{"formula": "orthorhombic Rh₃BiTe", "sg": "Pmc2₁", "xc": "r²SCAN", "unscreened plasma energy of free electrons [eV]": 2.88, "least unscreened plasma energy over polarisations [eV]": 1.65, "lowest plasmon [eV]": 19.57, "plasmonic quality −ε1/ε2 at 633 nm": 0.04, "sunlight absorbed by an opaque piece [%]": 43, "daylight through a 10 nm film [%]": 21}
{"formula": "orthorhombic Tm₂Ni₃Si₅", "sg": "Ibam", "xc": "r²SCAN", "remark": "4f levels left out", "calculated band gap [eV]": 0.00}